Task: estimate the LAK ΔSCF on r2SCAN geometries result for an O atom (neighbours Ga at 1.99 Å (which has 4 O), In at 2.06 Å (5 O), In at 2.18 Å (6 O), In at 2.22 Å (7 O); 2.48 Å from the defect) at interstitial H (charge -1; as H on metal; nearest metals Ga at 1.7 Å, In at 2.0 Å, In at 2.7 Å, Ga at 3.0 Å and In at 3.6 Å) in indium gallium oxide (amorphous, 1 In per 1 Ga) (remark: not checked against measurements; a learned potential made the glass; usually not the lowest form at this charge; without the cell's charged background, about 0.2 eV higher per unit of positive charge).
Answer: ΔEB(O 1s) with respect to the pristine-film O average -0.30 eV

Q: What does r2SCAN ΔSCF on r2SCAN+rVV10 geometries give for a surface Al atom (bonded to 6 Ni and 4 Al, and to O of the adsorbate; level with the adsorbate-free surface's top heavy atom) beside intact adsorbed hexafluoroacetylacetone (enol) on bare, unpassivated (110) NiAl (adsorbed at a surface density of 1.08 × 10¹⁴ per cm²) (remark: its lab check passed, but had no case like this; its calibration, in a metal, may not carry over)?
A: The binding energy of the Al 2p3/2 photoemission line (zero at the Fermi level, calibrated using one measured line) is 72.85 eV.

Task: estimate the DFT (r2SCAN) result for Cu substituting for Al at the coincidence interface of Al-terminated θ-CuAl2(001) with O-terminated α-quartz SiO2(0001) (interface area per antisite atom 1.08 nm², commensurate at 3:5 surface cells, 15° twist, SiO₂ strains 3.5% / -0.4%) (remark: not checked against measurements; an idealized interface, with no sites tried inside the SiO2; the partner has distorted; a lower structure may exist).
Answer: segregation energy at the most stable site, relative to a substitutional site in bulk CuAl₂ (negative = favorable segregation) -0.47 eV

Q: What does RPBE//rev-vdW-DF2 give for the reaction SiI3N(CH3)2* → N(CH3)2* + SiI3* on Si-terminated ZrSi2(021) (axes c < a < b) (remark: the path may rise further; only an estimate, as no saddle converged; the reactant is unbound in this method, so this means little; the top lies below the separated reactants or products)?
A: The energy barrier for the surface reaction from the adsorbed initial state is -0.20 eV.

Task: estimate the HSE06 on r2SCAN geometries result for an O atom (bonded to 1 In, 1 Ga and 2 Zn; 3.45 Å from the defect) at an O vacancy holding one H (charge -1; as H on metal; the missing O was bonded to 1 In, 1 Ga and 2 Zn; nearest metals Zn at 1.7 Å, Zn at 1.8 Å, Ga at 1.8 Å, In at 2.6 Å and Zn at 3.3 Å) in a-InGaZnO₄ model prepared by cooling at 270 K/ps (remark: such values missed their lab check; a learned potential made the glass; it may ionize in a larger cell; metals trap two of the electrons, and in HSE06 such forms are almost never as stable as charge +1; the sign means little, as η is near 1).
Answer: ¹⁷O quadrupolar coupling constant C_Q -3.07 MHz

Task: estimate the PBE0-D3(BJ) on r2SCAN+rVV10 geometries result for the reaction Si-CH3 + HCl → Si-Cl + CH4 of one molecule with one Si-CH3 bond in carbon-doped oxide (SiCOH) with one CH3 per Si (amorphous Si₂₂C₂₂O₃₃H₆₆ model) (scissile bond of 1.84 Å chosen to give a low-energy transition structure, attacked Si center bearing 3 O and 1 C, departing C bearing 3 H and 1 Si, angled 111°, 111° and 112° from that bond) (remark: the glass is a bond-switching model).
Answer: calculated Eg (Γ point, unreacted cell without the molecule) 7.60 eV, calculated band gap Eg of the simulation cell (Γ point, pre-reactive complex) 7.74 eV, calculated gamma-point energy gap of the simulation cell at the TS geometry 6.76 eV and calculated zone-center band gap of the reacted supercell 7.66 eV

Task: estimate the LAK on r2SCAN geometries result for a Ga atom (with a share of the trapped electrons; neighbours O at 1.88, 1.92 and 1.96 Å; nearest metal In at 2.78 Å; 1.61 Å from the defect) at an O vacancy (charge 0; the missing O was bonded to 2 In and 1 Ga; nearest metals Ga at 1.6 Å, In at 2.0 Å, In at 2.6 Å, In at 2.9 Å and In at 3.7 Å) in indium gallium oxide (amorphous, 3 In per 1 Ga) (remark: such values missed their lab check; a learned potential made the glass).
Answer: ⁷¹Ga C_Q -23.2 MHz and asymmetry parameter η of the electric field gradient tensor 0.49

Q: What does RPBE//r2SCAN+rVV10 give for the ligand transfer F* + SiHCl(CH3)2 → H* + SiFCl(CH3)2, which hands H to a top Al atom (originally bonded to 2 O and 2 F) on non-crystalline Al₂O₃ with 7.2 F atoms per square nanometre (A = 1.11 nm² per surface cell) (remark: not checked against measurements; one patch of a glass that a learned potential made; the surface is metastable, as it has a lower form)?
A: The adsorption energy of the reactant in the initial state, negative when bound is -0.05 eV, the overall reaction energy, separated reactants to separated products is 0.35 eV, the reaction energy before product desorption, relative to the separated reactants is 0.56 eV and the product desorption energy is -0.21 eV.

Q: What does r2SCAN on HSE06 geometries give for a pair made of arsenic replacing silicon and a silicon vacancy in alpha-quartz silica (P3₂21, trigonal) (charge 0, spin 1/2, about C1 symmetry, nucleus: Si with 4 O at 1.60 to 1.62 Å, 3.6 Å from the atom with the most spin) (remark: the isotropic part lacks core polarization)?
A: The Fermi-contact hyperfine coupling a for silicon-29 is -0.16 MHz and the anisotropic part b of the silicon-29 hyperfine interaction (where A∥ = a + 2b) is -0.29 MHz.

Task: estimate the DFT (r2SCAN) result for interstitial titanium in β-silicon nitride (remark: the spin is unsure; a lower state may be missing).
Answer: μ_Ti in the PAW sphere at defect charge state q = +2 1.67 μ_B, μ_Ti in the PAW sphere at defect charge state q = +1 2.13 μ_B, μ_Ti in the PAW sphere at defect charge state q = 0 1.43 μ_B and μ_Ti in the PAW sphere at defect charge state q = -1 0.64 μ_B

Task: estimate the r2SCAN+rVV10 on r2SCAN geometries result for an extra Cu atom in amorphous TiSi2O6 (charge +1, Fermi level at mid-gap, mean over cells' lowest sites) (remark: not checked against measurements; a learned potential made the glass).
Answer: solution energy relative to bulk Cu 0.21 eV and solution energy relative to a free copper atom -3.93 eV

Task: estimate the transition-state theory on optB88-vdW//r2SCAN+rVV10 result for Mo(CO)6 adsorbed on a full inhibitor layer of 2,2,6,6-tetramethyl-3,5-heptanedione (enol) (bound by Hthd → C11H19O2* + ½ H2; 1.3 per nm²), less one molecule per cell, on bare Mo(110) slab (slab cell with a surface area of 1.54 nm²) (remark: not checked against measurements; the adsorbed molecule has taken so much charge that it has all but reacted; with estimated vibrations).
Answer: Arrhenius activation energy of molecular desorption at 250 °C 4.60 eV, log10 of the rate coefficient for molecular desorption in s⁻¹ at 150 °C -34.3, log10 of the rate coefficient for molecular desorption in s⁻¹ at 250 °C -23.8 and log10 of the rate coefficient for molecular desorption in s⁻¹ at 350 °C -16.7